Simulation summary

Q: What does PET-OMat-S (machine-learned potential) give for cubic Be4 O3 Se1 (space group No. 215)?
A: The volume is 9.4 Å³ per atom.

Task: estimate the DFT-HSE06 result for monoclinic As1 Bi1 Lu4 P1 Sb1 (space group No. 10).
Answer: lowest optical phonon at the zone centre (negative if imaginary) 58.51 cm⁻¹

Q: What does DFT (LDA) give for tetragonal Ge1 Mg4 O8 Zn2 (space group No. 139)?
A: The volume is 9.9 Å³ per atom.

Q: What does DFT-HSE06 give for tetragonal lanthanum nickel silicide (LaNiSi) (space group No. 109)?
A: The density of states within about 0.2 eV of the Fermi level is 0.530 states/eV per atom.

Task: estimate the DFT-PBEsol result for hexagonal intermetallic TaAu<sub>3</sub> (space group No. 187).
Answer: resistivity from phonons at 300 K (in the basal plane) 11.50 μΩ cm, resistivity from phonons at 300 K (along c) 19.62 μΩ cm, electron-phonon coupling constant λ 0.375 and electrons' mean free path at 300 K 9.297 nm

Task: estimate the DFT-r2SCAN result for tetragonal intermetallic TiTa<sub>2</sub>Mn (space group No. 123).
Answer: density 12.22 g/cm³, mean distance to the nearest neighbour 2.693 Å, lattice constant a 3.067 Å, lattice constant c 6.715 Å and mean distance from the Mn site to its 8 nearest neighbours 2.640 Å

Q: What does rev-vdW-DF2 give for rhombohedral Bi1 Cl1 Se1 (space group No. 160)?
A: The volume is 30.2 Å³ per atom.

Task: estimate the DFT-r2SCAN result for Ru2NiAl3 (space group Cmmm) (on the lattice of Ru2PtAl3).
Answer: electron-phonon coupling constant λ 0.121 and electrons' mean free path at 300 K 28.55 nm